band alignment (HSE06, as a correction to r2SCAN+rVV10) predicts that the (001) face of scheelite-type potassium tetraoxotechnetate(VII) (space group #88) (remark: about 1.1 eV less on a face of like energy) has a HSE06 minimum band offset relative to rutile TiO2 of 0.38 eV and a VBO relative to rutile TiO2 (HSE06, positive for a VBM below that of the rutile) of 0.38 eV. band alignment (HSE06, as a correction to r2SCAN+rVV10) gives the (11-20) surface of Cd3Te2S (space group P3m1) a HSE06 minimum band offset relative to rutile TiO2 of -2.72 eV, a VBO relative to rutile TiO2 (HSE06, positive for a VBM below that of the rutile) of -2.72 eV and a ΔEc vs rutile TiO2 (HSE06, most stable face) of 0.32 eV. band alignment (HSE06, as a correction to r2SCAN+rVV10) predicts that the (10-14) face of geikielite (magnesium titanium trioxide) (remark: about 1.6 eV less on a face of like energy) has a HSE06 minimum band offset relative to rutile TiO2 of 0.11 eV and a VBO relative to rutile TiO2 (HSE06, positive for a VBM below that of the rutile) of 0.11 eV.